Computed values

r²SCAN predicts that an O atom (bonded to 3 In at 2.04 to 2.15 Å) in amorphous In-Ga-Zn-O (In:Ga:Zn = 10:1:1) (pristine, quenched model 7) (remark: such values missed their lab check; a learned potential made the glass) has a ¹⁷O NMR quadrupolar coupling parameter C_Q of 5.51 MHz and an asymmetry parameter η of the electric field gradient tensor of 0.14.
r²SCAN gives an O atom (neighbours In at 2.07 Å (which has 5 O), In at 2.08 Å (5 O), In at 2.11 Å (5 O); 2.34 Å from the defect) at interstitial H (charge -1; as H on metal; nearest metals In at 1.8 Å, In at 2.1 Å, In at 2.3 Å, In at 2.8 Å and In at 3.5 Å) in amorphous ternary oxide containing indium and gallium in a mole ratio of 3 to 1 (remark: such values missed their lab check; a learned potential made the glass; usually not the lowest form at this charge) a ¹⁷O NMR quadrupolar coupling parameter C_Q of 6.11 MHz and an asymmetry parameter η of the electric field gradient tensor of 0.37.
LAK on r2SCAN geometries gives an O atom (bonded to 2 In and 2 Ga; 2.91 Å from the defect) at an O vacancy holding one H (charge -1; as H on metal; the missing O was bonded to 1 In and 2 Ga; nearest metals In at 1.5 Å, Ga at 2.1 Å, Ga at 2.1 Å, In at 3.2 Å and Ga at 3.4 Å) in amorphous ternary oxide containing indium and gallium in a mole ratio of 2 to 1 (remark: such values missed their lab check; a learned potential made the glass; the structure isn't a minimum in HSE06; it may ionize in a larger cell; metals trap two of the electrons, and in HSE06 such forms are almost never as stable as charge +1) a ¹⁷O NMR quadrupolar coupling parameter C_Q of 1.47 MHz.
LAK on r2SCAN geometries predicts that an O atom (bonded to 1 In and 2 Ga; 2.68 Å from the defect) at an O vacancy (charge +2; the missing O was bonded to 3 Ga; nearest metals Ga at 2.1 Å, Ga at 2.3 Å, Ga at 2.7 Å, Ga at 2.7 Å and Ga at 3.8 Å) in amorphous ternary oxide containing indium and gallium in a mole ratio of 1 to 5 (remark: such values missed their lab check; a learned potential made the glass) has a ¹⁷O NMR quadrupolar coupling parameter C_Q of 4.23 MHz.
HSE06 on r2SCAN geometries gives an O atom (bonded to 1 Ga and 3 Zn; 3.35 Å from the defect) at an O vacancy (charge 0; the missing O was bonded to 2 Ga and 1 Zn; nearest metals Ga at 1.6 Å, Ga at 1.7 Å, Zn at 2.7 Å, Ga at 3.4 Å and Zn at 3.5 Å) in amorphous In-Ga-Zn-O (In:Ga:Zn = 2:3:1) (remark: such values missed their lab check; a learned potential made the glass; the sign means little, as η is near 1) a ¹⁷O NMR quadrupolar coupling parameter C_Q of -2.67 MHz.
LAK on r2SCAN geometries gives an O atom (bonded to 4 Zn; 3.93 Å from the defect) at interstitial H (charge -1; as a hydroxyl; nearest metals Zn at 2.3 Å, Zn at 2.4 Å, Ga at 2.6 Å, Zn at 2.6 Å and In at 3.0 Å) in amorphous In-Ga-Zn-O (In:Ga:Zn = 1:3:6) (remark: such values missed their lab check; a learned potential made the glass; metals trap two of the electrons, and in HSE06 such forms are almost never as stable as charge +1; includes a lasting rearrangement of the glass; the sign means little, as η is near 1) a ¹⁷O NMR quadrupolar coupling parameter C_Q of -1.50 MHz.
r²SCAN predicts that an O atom (of a hydroxyl; neighbours Ga at 1.99 Å (which has 5 O), Ga at 2.01 Å (5 O); H at 0.966 Å; 0.97 Å from the defect) at interstitial H (charge -1; as a hydroxyl; nearest metals Ga at 2.5 Å, Ga at 2.5 Å, Ga at 2.6 Å, Ga at 3.0 Å and Ga at 3.1 Å) in amorphous ternary oxide containing gallium and zinc in a mole ratio of 2 to 1 (remark: such values missed their lab check; a learned potential made the glass; metals trap two of the electrons; includes a lasting rearrangement of the glass) has a ¹⁷O NMR quadrupolar coupling parameter C_Q of -7.09 MHz and an asymmetry parameter η of the electric field gradient tensor of 0.38.
r²SCAN predicts that an O atom (bonded to 4 In; 3.45 Å from the defect) at an O vacancy (charge +2; the missing O was bonded to 4 In; nearest metals In at 2.1 Å, In at 2.4 Å, In at 2.6 Å, In at 3.1 Å and In at 3.1 Å) in amorphous ternary oxide containing indium and zinc in a mole ratio of 5 to 1 (remark: such values missed their lab check; a learned potential made the glass) has a ¹⁷O NMR quadrupolar coupling parameter C_Q of -2.97 MHz and an asymmetry parameter η of the electric field gradient tensor of 0.72.